First-principles data

Crystal, System, Theory, Remark, Result
"C-substituted BP (F-43m, B-site dopant fraction 6.25%, dopant concentration 2.7×10²¹ cm⁻³)", "regularly spaced neutral dopants, constrained to the pristine r2SCAN cell, no SO coupling", TASK on r2SCAN geometries, the same calculation in HSE06 missed its lab check, calculated Δ(EC − EV) of the pristine host with the same density n of jellium-compensated electrons -0.038 eV; optical effective mass of the undoped host with the same number of electrons added in a jellium background 0.416 m₀; unscreened free-carrier plasma energy of the undoped crystal with as many electrons and a uniform neutralising background 2.98 eV
Cl-doped anatase TiO2 (I41/amd) with 1.56% of the O sites substituted (9.1×10²⁰ cm⁻³), "periodic charge-neutral dopants, lattice of the undoped crystal from r2SCAN, site point group m, no spin-orbit coupling", LAK on r2SCAN geometries, "the same calculation in HSE06 missed its lab check; another form is close in energy, and other methods may prefer it", calculated Δ(EC − EV) of the pristine host with the same density n of jellium-compensated electrons 0.041 eV; optical effective mass of the undoped host with the same number of electrons added in a jellium background 0.906 m₀; unscreened free-carrier plasma energy of the undoped crystal with as many electrons and a uniform neutralising background 1.18 eV
"Al_Zn-doped MgZnO2 (Pmc21) at 12.5% site fraction, 2.6×10²¹ Al/cm³", "ordered alloy phase, periodic dopants in the neutral charge state, undoped r2SCAN lattice vectors, spin-orbit effects omitted", r2SCAN meta-GGA, the same calculation in HSE06 missed its lab check, calculated Δ(EC − EV) of the pristine host with the same density n of jellium-compensated electrons -0.062 eV; blue shift of the absorption edge of the undoped host at the same electron concentration in jellium 1.539 eV; optical effective mass of the undoped host with the same number of electrons added in a jellium background 0.599 m₀; unscreened free-carrier plasma energy of the undoped crystal with as many electrons and a uniform neutralising background 2.47 eV
Ga-site-doped GaSb (F-43m) with 5.5×10²⁰ Mg atoms per cm³ (3.12% of that sublattice), "periodically arranged neutral impurities, cell dimensions from r2SCAN+rVV10 for the undoped crystal, no spin-orbit interaction", LAK on r2SCAN geometries, the same calculation in HSE06 missed its lab check, "calculated energy gap change of the dopant-free host with an equal number of holes in a homogeneous neutralizing background -0.005 eV; increase in the optical gap ΔEg,opt (undoped host, equal hole density in jellium) 0.466 eV; m*_opt (undoped host + jellium, same hole concentration) 0.326 m₀; unscreened Drude plasma frequency of the pure host with equivalent jellium-compensated hole doping 1.52 eV"
"Zn2SnO4 (P4122), with 6.25% of Zn replaced by Mo (1.5 × 10^21 cm^-3)", "periodically repeated neutral dopants, site with 6 O neighbors, r2SCAN lattice constants of the pristine host, no SOC", r2SCAN meta-GGA, the same calculation in HSE06 missed its lab check, calculated Δ(EC − EV) of the pristine host with the same density n of jellium-compensated electrons -0.021 eV; blue shift of the absorption edge of the undoped host at the same electron concentration in jellium 1.362 eV; optical effective mass of the undoped host with the same number of electrons added in a jellium background 0.469 m₀; unscreened free-carrier plasma energy of the undoped crystal with as many electrons and a uniform neutralising background 2.13 eV
"C-substituted AlAs (F-43m, As-site dopant fraction 6.25%, dopant concentration 1.4×10²¹ cm⁻³)", "regularly spaced neutral dopants, constrained to the pristine r2SCAN cell, no SO coupling", TASK on r2SCAN geometries, the same calculation in HSE06 missed its lab check, "calculated energy gap change of the dopant-free host with an equal number of holes in a homogeneous neutralizing background 0.056 eV; m*_opt (undoped host + jellium, same hole concentration) 0.579 m₀; unscreened Drude plasma frequency of the pure host with equivalent jellium-compensated hole doping 1.80 eV"
ZnTe (F-43m) with As on 1.56% of the Te sites (2.8×10²⁰ cm⁻³), "periodic array of neutral dopants, at the undoped r2SCAN+rVV10 lattice, no spin-orbit coupling", r2SCAN meta-GGA, the same calculation in HSE06 missed its lab check, "calculated energy gap change of the dopant-free host with an equal number of holes in a homogeneous neutralizing background 0.005 eV; increase in the optical gap ΔEg,opt (undoped host, equal hole density in jellium) 0.203 eV; m*_opt (undoped host + jellium, same hole concentration) 0.510 m₀; unscreened Drude plasma frequency of the pure host with equivalent jellium-compensated hole doping 0.867 eV"
ZnTe (F-43m) with As on 6.25% of the Te sites (1.1×10²¹ cm⁻³), "periodic array of neutral dopants, at the undoped r2SCAN+rVV10 lattice, no spin-orbit coupling", TASK on r2SCAN geometries, the same calculation in HSE06 missed its lab check, "calculated energy gap change of the dopant-free host with an equal number of holes in a homogeneous neutralizing background 0.024 eV; increase in the optical gap ΔEg,opt (undoped host, equal hole density in jellium) 0.474 eV; m*_opt (undoped host + jellium, same hole concentration) 0.542 m₀; unscreened Drude plasma frequency of the pure host with equivalent jellium-compensated hole doping 1.68 eV"
InN (P63mc) with Sn on 1.39% of the In sites (4.5×10²⁰ cm⁻³), "periodic array of neutral dopants, at the undoped r2SCAN lattice, no spin-orbit coupling", TASK on r2SCAN geometries, the same calculation in HSE06 missed its lab check, calculated Δ(EC − EV) of the pristine host with the same density n of jellium-compensated electrons -0.024 eV; blue shift of the absorption edge of the undoped host at the same electron concentration in jellium 1.263 eV; optical effective mass of the undoped host with the same number of electrons added in a jellium background 0.307 m₀; unscreened free-carrier plasma energy of the undoped crystal with as many electrons and a uniform neutralising background 1.41 eV
P-site-doped GaP (F-43m) with 3.9×10²⁰ Si atoms per cm³ (1.56% of that sublattice), "regularly spaced neutral dopants, constrained to the pristine r2SCAN cell, no SO coupling", LAK on r2SCAN geometries, the same calculation in HSE06 missed its lab check, "calculated energy gap change of the dopant-free host with an equal number of holes in a homogeneous neutralizing background 0.011 eV; m*_opt (undoped host + jellium, same hole concentration) 0.474 m₀; unscreened Drude plasma frequency of the pure host with equivalent jellium-compensated hole doping 1.06 eV"
rutile GeO2 (P42/mnm) containing 2.2×10²¹ cm⁻³ substitutional F on O sites (3.12% site fraction), "regularly spaced neutral dopants, constrained to the pristine r2SCAN cell, no SO coupling", r2SCAN meta-GGA, the same calculation in HSE06 missed its lab check, calculated Δ(EC − EV) of the pristine host with the same density n of jellium-compensated electrons 0.002 eV; blue shift of the absorption edge of the undoped host at the same electron concentration in jellium 1.876 eV; optical effective mass of the undoped host with the same number of electrons added in a jellium background 0.556 m₀; unscreened free-carrier plasma energy of the undoped crystal with as many electrons and a uniform neutralising background 2.36 eV
"Zn2SnO4 (P4122), with 12.5% of Zn replaced by In (3.1 × 10^21 cm^-3)", "ordered neutral dopants, site CN = 4 (O neighbors), undoped-host lattice (r2SCAN), site sym. 2, w/o SOC", LAK on r2SCAN geometries, "the same calculation in HSE06 missed its lab check; another form is close in energy, and other methods may prefer it", calculated Δ(EC − EV) of the pristine host with the same density n of jellium-compensated electrons -0.020 eV; blue shift of the absorption edge of the undoped host at the same electron concentration in jellium 1.897 eV; optical effective mass of the undoped host with the same number of electrons added in a jellium background 0.571 m₀; unscreened free-carrier plasma energy of the undoped crystal with as many electrons and a uniform neutralising background 2.73 eV